{"formula": "NaCa3RuO6", "sg": "R-3c, No. 167", "case": "ruthenium-site manganese (Mn_Ru), 1 of 4 replaced", "xc": "r2SCAN", "remark": "not the ground state", "net spin moment of the cell [μB]": 11, "largest spin moment on one atom [μB]": 2.613}